The (100) facet of D0a NbNi3 (4.2 Å film) was studied in r2SCAN+rVV10 (remark: doubtful: it includes the strain energy of another functional's geometry), where its specific surface energy equals 2.6 J/m².

The (11-20) facet of Ga2PSb (space group #156) (8.1 Å film) was studied in PBE (remark: doubtful: it includes the strain energy of another functional's geometry), where its specific surface energy equals 0.4 J/m².